First-principles data

SnCsAs (P6_3mc, No. 186) by DFT (r2SCAN) → net spin moment 0.00 Bohr magnetons per atom
BaSrTi2O6 (R3m) by DFT (r2SCAN) → net spin moment 0.00 Bohr magnetons per atom
beta-NaFeO2-type lithium thioindate by DFT (r2SCAN) → electron effective mass 0.35 m_e
AuHgCs2F6 (I4/mmm, No. 139) by DFT (r2SCAN) → net spin moment 0.00 Bohr magnetons per atom